Within transition-state theory on optB88-vdW//r2SCAN+rVV10, the reaction [C2H3O2]* + HfCl4 → Cl* + [C2H3O2]HfCl3* at a full inhibitor layer of acetic acid (bound by AcOH + OH* → C2H3O2* + H2O; 4.1 per nm²) on amorphous TiO2 with 4.1 OH per nm² (1.46 nm² cell, gas at 10 Pa) (remark: not checked against measurements; from a constrained structure, not a true saddle; in the adsorbed product the ligand only bridges to the surface; one patch of a glass that a learned potential made; other bonds change too; the constraint may raise the top; the product can fall back, so it assumes a further step that takes 1 s; the top lies beyond the product, and no barrier on the way was located; with estimated vibrations) is found to have a log10(r_net / s⁻¹) per site at 150 °C, competing reactions neglected of 2.6.
the reaction 13/2 RhSi(s) + Rh(acac)(CO)2(g) → 3/2 Rh5Si3(s) + 2 SiO2(s) + 21/4 C(s) + 7/4 CH4(g) (acac: acetylacetonate) was studied in r2SCAN+rVV10//rev-vdW-DF2 (remark: this method missed its lab check, putting depositions too far uphill), where its ΔEel for the reaction equals -11.58 eV, its Gibbs reaction energy at 200 °C, all gases at 1 bar each equals -11.40 eV, its Gibbs reaction energy at 300 °C, all gases at 1 bar each equals -11.36 eV and its Gibbs reaction energy at 400 °C, all gases at 1 bar each equals -11.30 eV.
The reaction HF(g) → HF(surface, split or whole) on fluorinated wurtzite ZnO(0001) (5.6 bridging F/nm²) after adsorption of 7.4 HF/nm² (1.08 nm² supercell) was studied in rev-vdW-DF2//r2SCAN+rVV10 (remark: not checked against measurements; a rebuilt layer, which a real surface needn't reach; the polar slab has an unscreened field), where its mean ΔE_rxn from zero up to this coverage equals -1.18 eV and its mean differential reaction energy over the coverage step from 5.6 per nm² to this coverage equals -0.62 eV.
zincblende ZnO with 4.17% Mg cation substitution (zero external stress, random alloy modelled by one Zn46Mg2O48 SQS) was studied in LDA (remark: not checked against measurements), where its total energy difference with respect to the wurtzite phase equals 14.1 meV per formula unit.
Within ωB97M-V//ωB97X-D3(BJ), gas-phase negative ion formation via e⁻ + RuF6 → RuF5⁻ + F (remark: not checked against measurements; far from the other functionals; a ground state's spin is unsure) is found to have a 0 K thermochemical limit for the reaction of -3.26 eV.
An In atom (with a share of the trapped electrons; neighbours O at 2.13, 2.19, 2.38 and 2.61 Å; nearest metal Zn at 2.94 Å; 2.87 Å from the defect) at interstitial H (charge -1; as a hydroxyl; nearest metals Ga at 2.4 Å, Ga at 2.6 Å, Zn at 2.9 Å, In at 2.9 Å and Zn at 3.0 Å) in am-InGaZnO4 was studied in LAK on r2SCAN geometries (remark: such values missed their lab check, which had only other elements; a learned potential made the glass; it may ionize in a larger cell; metals trap two of the electrons, and in HSE06 such forms are almost never as stable as charge +1; includes a lasting rearrangement of the glass), where its C_Q(¹¹⁵In) equals 211 MHz and its asymmetry ηQ of the quadrupole coupling tensor equals 0.50.
One H2 molecule in amorphous hydrogenated silicon carbonitride (a-SiCN:H) containing 21 at.% hydrogen (Si46N32C26H28 model) (lowest-energy solute site in one amorphous cell, centred 2.42 Å from the nearest atom of the solute-free host, minimum solute–host separation r(H–H) = 2.38 Å) was studied in PBE0-D3(BJ) on r2SCAN+rVV10 geometries (remark: not checked against measurements; the glass is a bond-switching model; for the intact gas, which may also react with the glass), where its binding energy of the dissolved species in the host (free gas as zero, negative if bound) equals -0.17 eV.
Dissolved Li in ZrN [Fm-3m] (rich limits set by the pure elements or spontaneous vacancies, ignoring other compounds) was studied in PBEsol on r2SCAN geometries (remark: not checked against measurements), where its Q_int (equilibrium, Zr-rich, from the most stable site) equals 4.39 eV and its Q_int (equilibrium, N-rich, from the most stable site) equals 7.37 eV.
Within transition-state theory on rev-vdW-DF2//r2SCAN+rVV10 (no better than guessing on published processes), the initial uptake of tetrakis(dimethylamido)hafnium after the inhibitor benzotriazole (100 Pa; a layer with a one-molecule gap in each cell wherever it stays) on W(110) (bare) against a-Si3N4 terminated by NH2 at 4.3 per nm² and NH at 4.3 per nm² (under 10 Pa of precursor) (remark: this method missed its lab check on sticking probabilities; first steps on ideal surfaces, not a film's selectivity; one patch of a glass that a learned potential made; the slab has a lower form; this approach missed its lab check on selectivity; uptake on Si3N4 may be too low; uptake on W(110) may be too high) is found to have a log10 of the W(110)/Si3N4 uptake rate ratio at 150 °C of 21.9, a log10 of the W(110)/Si3N4 uptake rate ratio at 250 °C of 19.7 and a log10 of the W(110)/Si3N4 uptake rate ratio at 350 °C of 18.2.
the reaction H3PO4 + Si(OH)3(NHSiF3) → SiF3(NH2) + Si(OH)3(OP(O)(OH)2) in water (1 M undissociated species in pure water, implicit solvent only) was studied in PBE0-D3(BJ)/SMD//B3LYP-D4 (remark: checked against only a few measurements), where its change in Gibbs energy on reaction at 25 °C equals -35.9 kJ/mol.
An oxygen divacancy (V_O–V_O) in alpha-quartz SiO2 (charge +1, spin 1/2, about C1 symmetry, nucleus: O with 2 Si at 1.61 to 1.64 Å, 1.64 Å from the atom with the most spin, the higher in isotropic coupling's size of 2 such) was studied in PBEsol on HSE06 geometries (remark: this charge is never the stable one), where its ¹⁷O Fermi contact term equals -52.9 MHz, its uniaxial hyperfine constant b of the oxygen-17 nucleus (A∥ = a + 2b) equals -7.43 MHz, its ¹⁷O quadrupole coupling constant equals -5.02 MHz and its integrated spin magnetization in the atom's Voronoi volume equals 0.056 electrons.
Within r2SCAN+rVV10, BaTiO3 perovskite with 1 Ca on Ti sites and 1 oxygen vacancy per 8 f.u. (most stable configuration found, fully relaxed cell, P1 symmetry) (remark: not checked against measurements; a lower form of the perovskite cell exists; functionals give different space groups) is found to have an O character of the VBM of 0.98, a proportion of the conduction band edge derived from titanium states of 0.92 and a proportion of the conduction band edge derived from oxygen states of 0.06.
Within PBE0-D3(BJ)//ωB97X-D3(BJ), the reactant adduct in the vapor-phase ligand-exchange step RhCl(CO)2 + SiH(CH3)3 → RhH(CO)2 + SiCl(CH3)3 (spin-zero state) (remark: not checked against measurements) is found to have a ΔH_298 with respect to the isolated reactants of -99.2 kJ/mol.
Within harmonic transition-state theory on rev-vdW-DF2, Ti(NH)Br3(ad) → Ti(HBr)NBr2(ad) on TiN(100) (N/Ti-terminated) (remark: this method missed its lab check on barriers) is found to have a log10 of the forward rate coefficient in s⁻¹ at 200 °C of -12.4, a log10 of the forward rate coefficient in s⁻¹ at 300 °C of -7.7 and a log10 of the forward rate coefficient in s⁻¹ at 400 °C of -4.5.
Within RPBE + Boltzmann transport, breithauptite (NiSb) (remark: the same calculation in r2SCAN missed its lab check) is found to have an electron mean free path λ along a at 295 K, from the ρλ product and the phonon-limited resistivity of 9.44 nm, an electron mean free path λ along c at 295 K, from the ρλ product and the phonon-limited resistivity of 7.95 nm, a current-weighted electron mean free path along the a axis at 295 K of 10.1 nm and a current-weighted electron mean free path along the c axis at 295 K of 9.75 nm.
Within ωB97M-V//ωB97X-D3(BJ), the dissociation of gas-phase GeH2Br2⁺ into GeH2Br⁺ and Br (remark: not checked against measurements) is found to have a ΔE of dissociation at 0 K of 1.11 eV.
The reaction H(g) → H(surface) on Si(110), each top Si atom capped by one H, after adsorption of 9.6 H nm⁻² (1.25 nm² supercell) was studied in r2SCAN+rVV10 (remark: this method missed its lab check on metals; a rebuilt layer, which a real surface needn't reach), where its mean ΔE_rxn from zero up to this coverage equals -2.24 eV.
Within r2SCAN+rVV10, the reaction O-H* + MoCl5 → O-MoCl4* + HCl at a full inhibitor layer of aniline (bound by aniline + OH* → C6H6N* + H2O; 2.3 per nm²), less one molecule per cell, on hydroxylated m-ZrO2(-111) with 4.5 × 10¹⁴ bridging OH/cm² (surface cell area 1.33 nm²) (remark: not checked against measurements) is found to have a reaction energy to the adsorbed products, relative to the separated reactants of -2.87 eV and a net reaction energy with reactants and products at infinite separation of -2.27 eV.
Within r²SCAN, an O atom (bonded to 2 Ga and 2 Zn; 3.71 Å from the defect) at an O vacancy (charge +2; the missing O was bonded to 4 Zn; nearest metals Zn at 2.2 Å, Zn at 2.6 Å, Zn at 3.0 Å, Ga at 3.1 Å and Zn at 3.2 Å) in amorphous oxide of Ga and Zn in the atomic ratio 1:2 (remark: such values missed their lab check; a learned potential made the glass) is found to have a ¹⁷O quadrupole coupling C_Q (eQV_zz/h) of 1.99 MHz and an asymmetry ηQ of the quadrupole coupling tensor of 0.72.
A surface Al atom (bonded to 6 Ru and 4 Al, and to As of the adsorbate; level with the adsorbate-free surface's top heavy atom) beside reacted AsH3 (split into AsH (on Al and Ru) and 2 × H (on Ru)) on clean RuAl(110) (coverage 1.00 × 10¹⁴ cm⁻²) was studied in PBEsol ΔSCF on r2SCAN+rVV10 geometries (remark: its lab check passed, but had no case like this; its calibration, in a metal, may not carry over; other products may be lower), where its Al 2p3/2 BE (vs. EF, one-point calibration to experiment) equals 72.09 eV.
the reaction MoO2(C2H5)Br* + H* → MoO2Br* + C2H6* on the Mo(110) surface was studied in harmonic transition-state theory on RPBE//rev-vdW-DF2 (remark: the saddle is only one stage's, and another may be higher; DFT didn't follow the whole path), where its 200 °C forward rate constant per site at unit coverages, log10(k/s⁻¹) equals -1.4, its 300 °C forward rate constant per site at unit coverages, log10(k/s⁻¹) equals 1.2, its 400 °C forward rate constant per site at unit coverages, log10(k/s⁻¹) equals 3.0 and its log10 of the reverse rate constant in s⁻¹ at 300 °C, per site at unit coverages equals 0.4.
Within RPBE//rev-vdW-DF2, C2/TaSi2(10-12) (Si-terminated) (remark: the same calculation in rev-vdW-DF2 missed its lab check) is found to have a formation energy with CH4(g) and H2(g) as reference states of 3.90 eV.
S substituting for Al at the coincidence interface of Al3Sc(111) with two sheets of graphene (1 solute per 0.87 nm², 3:16 surface-cell coincidence, twist 30°, graphene strain 1.8% and 1.8%) was studied in rev-vdW-DF2 (remark: not checked against measurements; an idealized interface, with no sites tried inside the graphene), where its segregation energy at the most stable site, relative to a substitutional site in bulk Al3Sc (negative = favorable segregation) equals -1.57 eV.
Within PBE0-D3(BJ)//ωB97X-D3(BJ), the gas-phase dissociative electron attachment e⁻ + AsH2(SiH3) → AsH(SiH3)⁻ + H (remark: not checked against measurements) is found to have a 0 K thermochemical limit for the reaction of 1.31 eV.
Within r2SCAN+rVV10, polar orthorhombic (Pca21) HfO2 with La on 12.5% of the cation sites and W on 6.25% of the cation sites (stress-free, one quasi-random Hf26La4W2O64 cell) (remark: not checked against measurements) is found to have a unit-cell parameter a of 5.321 Å, a unit-cell parameter b of 5.103 Å and a cell parameter c of 5.122 Å.
Within PBEsol ΔSCF on HSE06 geometries, an O atom (bonded to 2 Si at 1.64 Å with an angle of 131°; 3.1 Å from the defect's centre; 0.9 Å into the amorphous SiO2 from the interface at the Si face (0001) of 4H-SiC) at a regular C-C bond with added H (charge 0; spin moment 1 μB; 1.0 Å into the 4H-SiC from the interface at the Si face (0001) of 4H-SiC) in a stack of SiO2 on the polar faces of 4H-SiC (model 4) (remark: atoms' shifts narrowly missed their lab check; one small model of the interface; the passivant doesn't stay bonded at the defect; the named bond stays whole, and another breaks) is found to have an initial-state O 1s binding energy shift relative to the same atom in the defect-free structure of 0.04 eV and a final-state (screening) contribution to the O 1s binding energy shift relative to the same atom in the defect-free structure of 0.00 eV.
gaseous TeMe(SiH3) (name: methyl(silyl)tellurium) was studied in r2SCAN-D4//ωB97X-D3(BJ) (remark: not checked against measurements), where its VIE equals 8.10 eV, its ionization energy (adiabatic) equals 7.94 eV, its AEA (anion consists of loosely bound fragments) equals 0.43 eV and its vertical detachment energy of the anion (weakly bound fragments) equals 2.35 eV.
the 180° domain wall on (10-10) in R3c LiTaO3 (the X wall, at -2% biaxial strain across the polar axis) was studied in r2SCAN+rVV10, where its tanh-profile domain wall width, 2ξ equals 1.9 Å.
Within B2GP-PLYP-D3(BJ)//ωB97X-D3(BJ), the gas-phase dissociation RuMe2 → RuMe + CH3 (remark: not checked against measurements) is found to have a bond strength (BDE, 0 K) of 2.29 eV.
An F atom (bonded to Ti) of intact adsorbed TiF4 on clean NiAl(110) (coverage 1.08 × 10¹⁴ cm⁻²) was studied in r2SCAN ΔSCF on r2SCAN+rVV10 geometries (remark: its lab check passed, but had no case like this), where its F 1s BE (vs. EF, one-point calibration to experiment) equals 684.26 eV.
Within r2SCAN+rVV10, the etch step (*N)2TiF2 + H2O(g) → (*N)TiF2(OH) + *NH (H2O breaking the Ti-N back bond; once the site has reacted with 1 HF; Ti in place of the reacting Si atom; the site also has a dative bond to *NH2) on β-Si3N4(0001) with 6.0 NH2 and 6.0 NH per nm² (1.50 nm² cell) is found to have a product Ti-O bond length (new bond) of 2.00 Å and a product N-H bond length (new bond) of 1.03 Å.
the reaction IrF2* + H* → IrF* + HF* on the Ir(111) surface was studied in optB88-vdW//rev-vdW-DF2 (remark: this method puts whole depositions too far uphill), where its ΔE of reaction with adsorbates at infinite separation equals -0.22 eV.